Compound & Symmetry & Method & Plasma energy ħω_p [eV] & RMS Fermi velocity [×10⁵ m/s] & Bulk resistivity × electron mean free path [×10⁻¹⁶ Ω m²] & Minimum plasma energy ħω_p [eV] & ω$_p$,max [eV] & Product of resistivity and electron mean free path along the most favourable axis [×10⁻¹⁶ Ω m²] \\
\hline
holmium osmium boride HoOsB$_4$ & Pbam & r2SCAN & 2.98 & 5.00 & 29.6 & 2.69 & 3.12 & 25.9 \\
intermetallic YHfRh & Pnma & r2SCAN & 2.45 & 2.46 & 22.6 & 2.08 & 2.99 & 16.5 \\
CeNi2As2 & I4/mmm & r2SCAN & 2.82 & 3.71 & 23.7 & 2.66 & 3.12 & 19.6 \\
intermetallic Ag$_2$Au & I4/mmm & r2SCAN & 8.53 & 13.5 & 9.39 & 8.07 & 8.76 & 8.85 \\